Simulation summary

r²SCAN+rVV10 predicts that La5BiSb4 (Immm) has a mean Bader basin volume (La) of 24.6 Å³, a mean Bader basin volume (Bi) of 46.4 Å³ and a mean Bader basin volume (Sb) of 45.4 Å³.
r2SCAN gives SrRh2(SeO3)4 (P2/m) a bulk over shear modulus of 1.86, a longitudinal sound speed of 4.70 km/s, a transverse sound speed of 2.63 km/s, a mean sound speed of 2.93 km/s, a Debye temperature of 362 K and a minimum lattice thermal conductivity of 0.96 W/(m K).
r²SCAN+U gives Ba3InPu2O9 (P1) a volume of 16.1 Å³/atom.
r2SCAN gives Ca2Ni3RhSn4 (P-4m2) (remark: metallic, and in good metals electrons carry most of the heat) a bulk over shear modulus of 3.12, a longitudinal sound speed of 4.32 km/s, a transverse sound speed of 2.05 km/s, a mean sound speed of 2.30 km/s, a Debye temperature of 253 K and a minimum lattice thermal conductivity of 0.64 W/(m K).
r²SCAN+rVV10 predicts that BaSr3Pt (Cmc21) has a volume of 46.7 Å³/atom.
r2SCAN predicts that TaV5Cr6 (Cmmm) has an energy of formation of 0.05 eV/atom.
r2SCAN gives K2Cu2TeO6 (C2/m) an energy of formation of -1.26 eV/atom.
r2SCAN gives LaNi5Cu7 (Imm2) a field gradient Vzz (La) of 0.94 ×10²¹ V/m², a field gradient's asymmetry (La) of 0.28, a quadrupole coupling size (La) of 4.70 MHz and a highest NQR line (La) of 0.999 MHz.